First-principles data

Compound & Symmetry & System & Method & Remark & Result \\
\hline
rutile titanium dioxide & P4$_2$/mnm & osmium-for-titanium substitution, spin magnetic moments of 1 and 0 μB in charge states -1 and -2, respectively & HISS & the spin is unsure; depends on the cell's size & mass-weighted atomic displacement between the relaxed -1 and -2 charge states 2.25 amu^½ Å; maximum atomic displacement between charge states -1 and -2 0.13 Å \\
(O$_2$)_i in a-InZnO (In:Zn = 1:2) & - & average over void-adjacent sites, E$_F$ = E$_C$, referenced to gas-phase O$_2$ & DD-PBE0 & a learned potential made the glass; not checked against measurements, and a related check on crystals missed; without dispersion & energy of formation for charge state 0 1.52 eV \\
hydroxylated monoclinic HfO2(-111), with 2.3 terminal OH and 2.3 bridging OH per nm² & - & band of the Hf-O stretch of O bonded to Hf and Si (mixed with the antisymmetric Hf-O stretch of O bonded to three Hf and Si; one mode per cell) at the reacting site after the step O-H* + SiCl4 → O-SiCl3* + HCl, 1.3 nm² cell & GGA-PBEsol & such values missed their lab check in r2SCAN+rVV10; the product may have lower forms & harm. freq. 596 cm^-1 \\
wurtzite GaN & P63mc & Re on Ga's site, charge +2, spin 1, about C3v symmetry, nucleus: Ga with 4 N at 1.93 to 2.03 Å, 3.27 Å from the atom with the most spin, mean of 3 alike & PBEsol on HSE06 geometries & the isotropic part lacks core polarization & ⁶⁹Ga isotropic hyperfine coupling 37.6 MHz; anisotropic part (A∥ − a$_{iso}$)/2 of the ⁶⁹Ga hyperfine interaction 3.50 MHz \\
(010) face of orthorhombic NiSi (Pnma, b shortest), initially bare, with oxygen adsorbed at an areal density of 21.3 atoms nm⁻² & - & removal of one surface atom as SiO(g), surface area of 1.13 nm² per cell & rev-vdW-DF2//r²SCAN+rVV10 & not checked against measurements; a rebuilt layer, which a real surface needn't reach; an upper bound; the starting surface has a lower form & lowest removal energy found among the sites, with any ligands supplied by the surface 6.74 eV \\
α-alumina & - & nitrogen–chlorine defect pair ($\mathrm{N_{O}}$–$\mathrm{Cl_{O}}$), lowest-energy configuration for each charge state & r²SCAN & not checked against measurements & lowest eigenvalue of the elastic dipole tensor in charge state +2, with the Fermi level at the VBM (positive for lattice expansion) 13.5 eV; intermediate principal value of the elastic dipole tensor (positive = expansive) for charge state +2, Fermi level at the VBM 19.1 eV; highest principal component of the elastic dipole tensor, P$_{max}$ (charge state +2, Fermi level at the valence band maximum, positive for expansion of the host) 37.6 eV \\
cubic Y2O3 & Ia-3 & Al on Y's site next to a vacancy of O, charge +1, C1 symmetry, local vibrational mode: the only one, mainly a stretch of O-Al & r²SCAN & its lab check passed, but had no case like this; may lie within the host's longitudinal optical band & harm. freq. 646 cm^-1; ω$_{harm}$ (¹⁶O→¹⁸O, one O at 1.83 Å from defect Al) 638 cm^-1 \\
cubic indium oxide & - & silver-for-indium substitution, lowest-energy configuration for each charge state & HSE & the supercell may bias an open shell's anisotropy; not checked against measurements & minimum dE_f/dε over defect orientations for biaxial tensile strain in the (001) plane, q = +1, E$_F$ at the VBM -6 meV/%; biaxial strain coefficient of the defect formation energy ((001) plane, tensile positive), highest value over all orientations, charge state +1, Fermi energy at the valence-band edge 42 meV/%; dE_f/dε for uniaxial stress ∥ [110] (ε > 0 in tension, q = +1, E$_F$ = E$_{VBM}$, min. over orientations) -16 meV/%; max ∂E$_{form}$/∂ε for [110] uniaxial stress, tension positive, maximum taken over orientations, charge state q = +1, ε$_F$ = VBM 44 meV/% \\
clean (110) surface of molybdenum & - & band of the bend of SiH bonded to three Mo (the lower in wavenumber of 2 such; one mode per cell) at the reacting site before the step Cl* + SiH3* → SiH3Cl (earlier: SiH3Cl dissociates at its bond to Cl), in-plane cell area of 1.1 nm² & rev-vdW-DF2 & such values missed their lab check in r2SCAN+rVV10 & harm. freq. 463 cm^-1 \\
4H-silicon carbide & - & mercury-for-silicon substitution, 4H polytype, charge -1, spin 1/2, on the hexagonal site of Si, about C1 symmetry, nucleus: Si with 4 C at 1.85 to 1.89 Å, 1.85 Å from the atom with the most spin & DD-PBE0 on HSE06 geometries & - & spin density integrated over the atom's Voronoi cell 0.012 electrons \\
GaAs (gallium arsenide) & - & chromium at an interstitial site, charge state +1, 5 unpaired electrons & HSE & - & d_Cr–As (4 nearest As) 2.55 Å; Cr–As bond-stretching stiffness for each of the 4 As atoms closest to Cr 4.2 eV/Å²; d_Cr–Ga (6 nearest Ga) 2.89 Å; Cr–Ga bond-stretching stiffness for each of the 6 Ga atoms closest to Cr 1.2 eV/Å² \\
orthorhombic Pmc2₁ MgZnO$_2$ with Nb at 2.6×10²¹ cm⁻³ on 12.5% of Zn sites & - & chemically ordered alloy, supercell of neutral dopants, lattice constants from undoped r2SCAN, m dopant site, SOC not included & LAK on r²SCAN geometries & not checked against measurements; the host is distorted throughout the cell; another form is close in energy, and other methods may prefer it; the conduction band edge is ill-defined & doping-induced energy shift of the lowest sublevel of the split minority-spin conduction band minimum -0.846 eV; spectral weight carried by the lowest level split from the bottom of the conduction band, for minority spin 53 %; doping-induced energy shift of the second-lowest CBM sublevel, minority spin 1.326 eV; CBM spectral weight in the second lowest of its split levels (minority spin) 33 % \\
tetragonal HfSiO$_4$ (hafnium silicate) & I4$_1$/amd & vacancy–titanium defect pair ($\mathrm{V_{O}}$–$\mathrm{Ti_{Hf}}$), charge +1, spin 1/2, about Cs symmetry, nucleus: Ti with 7 O at 2.02 to 2.50 Å, part of the defect and with the most spin & PBEsol on HSE06 geometries & - & spin density integrated over the atom's Voronoi cell 0.856 electrons \\
hexagonal boron nitride & - & carbon–beryllium defect pair ($\mathrm{C_{N}}$–$\mathrm{Be_{B}}$), at the measured lattice, charge 0, spin 1, about C2v symmetry, nucleus: N with 2 B at 1.41 to 1.42 Å and 1 Be at 1.51 Å, 2.75 Å from the atom with the most spin, mean of 2 alike & r²SCAN on HSE06 geometries & the ground state is unsure & ¹⁴N nuclear quadrupole coupling constant -1.79 MHz; spin density integrated over the atom's Voronoi cell 0.047 electrons \\
amorphous Ga-Zn mixed oxide with a molar Ga-to-Zn ratio of 5:1 & - & Zn atom (bonded to 4 O; 3.41 Å from the defect) at an O vacancy (charge 0; the missing O was bonded to 2 Ga and 1 Zn; nearest metals Ga at 1.4 Å, Ga at 1.6 Å, Zn at 2.3 Å, Ga at 2.8 Å and Ga at 3.2 Å) & r²SCAN & such values missed their lab check; a learned potential made the glass & ⁶⁷Zn quadrupole coupling C_Q (eQV_zz/h) 45.1 MHz; quadrupole asymmetry parameter η 0.71 \\
amorphous In-Ga oxide (In:Ga = 2:1) & - & O atom (bonded to 4 In at 2.10 to 2.27 Å), defect-free, quenched sample 8 & HSE06 on r²SCAN geometries & such values missed their lab check; a learned potential made the glass & ¹⁷O QCC (C_Q) -1.89 MHz \\
orthorhombic IrSi (iridium monosilicide) & Pnma & indium impurity atoms dissolved, element-rich limits at μ$_i$ = μ$_i$(pure element) or where a vacancy formation energy reaches zero, other compounds neglected & optB86b-vdW on r²SCAN geometries & the same calculation in r2SCAN missed its lab check; this route is in doubt & activation energy for Si-vacancy-mediated diffusion at equilibrium under Ir-rich conditions, referenced to the most stable site 3.22 eV; activation energy for Si-vacancy-mediated diffusion at equilibrium under Si-rich conditions, referenced to the most stable site 5.99 eV \\
MgO(100) at zero adsorbate coverage & - & reaction MgCl2(en)* + 2 H* (on O) → Mg vacancy holding 2 H + MgCl2(en)(g) (en = ethylenediamine) at a top Mg atom (originally bonded to 5 O), surface area of 1.41 nm² per cell & rev-vdW-DF2//r²SCAN+rVV10 & not checked against measurements; a state may be metastable & etch product desorption energy 2.31 eV \\
sphalerite-structure GaN:(Mg,Mo) with 25 at.% Mg and 8.33 at.% Mo relative to all cations & - & zero external stress, random alloy modelled by one Ga$_{32}$Mg$_{12}$Mo$_4$N$_{48}$ SQS & GGA-PBEsol & not checked against measurements & energy relative to the wurtzite-type (B4) structure -17.2 meV per formula unit \\
nitrided SiO$_2$/Si(001) & - & O atom (bonded to 2 Si at 1.61 to 1.63 Å with an angle of 142°; 2.1 Å from the defect's centre; 5.5 Å into the amorphous SiO2 from the other interface) at a Si dangling bond (backed by three O) with added Cl (charge 0; 5.7 Å into the amorphous SiO2 from the interface) in a stack & PBEsol ΔSCF on HSE06 geometries & atoms' shifts narrowly missed their lab check; one small model of the interface & O 1s binding energy shift relative to the average inside the defect-free amorphous SiO$_2$ 0.35 eV; initial-state component of the O 1s binding-energy shift, referenced to the average peak position inside the pristine a-SiO$_2$ 0.38 eV; O 1s binding energy shift arising from final-state effects, relative to the average line inside the amorphous SiO$_2$ in the absence of the defect -0.03 eV \\
the aqueous cleavage of the Ga-Sb bond of Ga(OH)2(H2O)-SbH2 (a cluster model of GaSb) by HBr & - & 3 further explicit waters, etchant at 1 mol/L, its parts already together, a path on which the metal first binds the new group & ωB97M-V/C-PCM//B3LYP-D4 & this method missed its lab check; includes the metal's uptake of water; the metal may hold too few waters & relative free energy of the product complex (PC) at 25 °C, with the sum of the isolated reactants set to zero -18.2 kJ/mol \\
clean (111) surface of iridium & - & band of the antisymmetric C-H stretch of CH2 bonded to C and Ir (one mode per cell) at the reacting site after the step ZnEt* → Zn* + Et* (earlier: ZnEt2 dissociates at its bond to Et), in-plane cell area of 1.0 nm² & GGA-PBEsol & not checked against measurements; the product may have lower forms & I$_{IR}$ per cell (E ⊥ surface) 0.0 km/mol \\
H-terminated Si(110) with an additional 9.6 H per nm² & - & recoil ejection of H from the surface, outermost H atom with 1 H-Si bond to the surface, 3.933 eV recoil along the outward surface normal, 1.25 nm² cell, 0 K, single trajectory & r²SCAN molecular dynamics & - & m(H) within the atomic spheres at t = 2.07 fs 0.00 μB; m(H) within the atomic spheres at t = 4.78 fs 0.00 μB; m(H) within the atomic spheres at t = 8.86 fs 0.32 μB; m(H) within the atomic spheres at t = 14.74 fs 0.36 μB \\
gaseous Ca(dme)(C5H5)2 & - & from the crystal with space group Fdd2, 2 formula units per primitive cell & rev-vdW-DF2 & - & μ 7.57 D; lowest harmonic wavenumber 25 cm^-1; Ca-O bond length (avg.) 2.479 Å; Ca-C bond length (avg.) 2.664 Å \\
amorphous In-Ga mixed oxide with a molar In-to-Ga ratio of 1:5 & - & O atom (neighbours Ga at 1.85 Å (which has 5 O), In at 2.04 Å (6 O), In at 2.24 Å (6 O)), quenched structure 2, no defects, broadening of 1 eV, energy axis shifted so the ZnO peak matches experiment & r²SCAN with half a core hole & not checked against measurements; a learned potential made the glass & maximum cross-section σ$_{max}$ of the 1st of 3 O K-edge absorption peaks 1.06 Mb; O K-edge XAS peak cross-section (peak 2 of 3) 0.89 Mb; maximum cross-section of the 3rd of 3 peaks in the O K-edge absorption spectrum 1.00 Mb \\
Pca2₁ ZrO$_2$ with Mg on 3.12% and Mo on 3.12% of the cation sites & - & cell relaxed to zero stress, single Zr$_{30}$MgMoO$_{64}$ SQS, all units switched together via the tetragonal structure & GGA-PBEsol & not checked against measurements & energy barrier for polarization reversal 29.0 meV per formula unit; ΔE(reversed − initial), same dopant site occupancy -1.3 meV per formula unit; spontaneous polarisation along c, taken as half the switched charge 53.3 μC/cm² \\
amorphous In-Ga-Zn oxide (In:Ga:Zn = 3:1:1) & - & O atom (bonded to 3 In and 1 Zn; 3.34 Å from the defect) at an O vacancy (charge 0; the missing O was bonded to 2 In and 2 Zn; nearest metals Zn at 1.6 Å, Zn at 1.8 Å, In at 1.8 Å, In at 2.5 Å and Zn at 3.7 Å) & r²SCAN & not checked against measurements; a learned potential made the glass; with the core hole its sign may differ & initial-state chemical shift of the O 1s binding energy from its mean in the defect-free film 0.25 eV; O 1s binding energy shift in the initial-state approximation, relative to the same atom without the defect -0.02 eV \\
tetragonal AlN$_2$Ti & I4$_1$/amd & V_Ti–I complex, I (neighbours: 6 N, 3 Ti), Al-on-Ti antisite & r²SCAN & - & nearest I–N separation 2.07 Å; nearest I–Ti separation 2.47 Å; off-centre distance of iodine from the closest ideal aluminum site (vacated) 0.52 Å \\
H_i point defect near the interface of a-Y$_2$O$_3$ on a-SiO$_2$ & - & d = 5.6 Å into a-Y$_2$O$_3$ (interface 2), coordination 1 O + 1 Y for charge +1 and 4 Y for charge -2 & HSE & one site in one model; its depth differs with its charge & total spin magnetic moment (q = -1) 0.00 μB; d$_{min}$ of the H atom (bond to Y, q = -1) 2.243 Å; intrinsic atomic orbital charge, H atom, q = -1 -0.34 e \\
surface step Mo(C$_6$H$_6$)$_2$* → Mo(C$_6$H$_6$)* + C$_6$H$_6$* on Si-terminated tetragonal MoSi$_2$(112) with a preadsorbed Cl coverage of 6.1 nm⁻² & - & in-plane cell area 1.65 nm² & r²SCAN+rVV10//rev-vdW-DF2 & the same calculation in rev-vdW-DF2 missed its lab check on clean surfaces' barriers; the barrier may be too high, as the path starts above the reactants' lowest state; the surface itself rearranges; the layer rearranges into a higher form than its reference, and a lower one may exist; the search may have missed a lower arrangement of the layer; may include a further rebuilding of the surface; only an estimate, as no saddle converged & transition-state energy referenced to the vapor-phase reactant 0.89 eV \\
clean (110) surface of tungsten & - & C atom (bonded to 3 F and C) of intact adsorbed CF3COOH, adsorbed at an areal density of 0.88/nm² & r²SCAN ΔSCF on r²SCAN+rVV10 geometries & its lab check passed, but had no case like this & E$_B$(C 1s) (E$_F$ = 0, calibrated to one experimental line) 291.71 eV \\
subsurface H interstitial at the Al-terminated NiAl(100) surface & - & least strongly bound atom of the H adlayer (10.6 nm⁻², 7 per cell), lowest-energy site at a depth of up to 2.15 Å, other adatoms remaining on the surface & rev-vdW-DF2 & - & perpendicular height of hydrogen measured from the outermost atoms of the clean surface -0.41 Å; minimum H–Ni interatomic distance 1.64 Å; minimum H–Al interatomic distance 1.83 Å; minimum separation between this H and the remaining H adatoms 2.66 Å; Bader charge of the hydrogen atom -0.64 e \\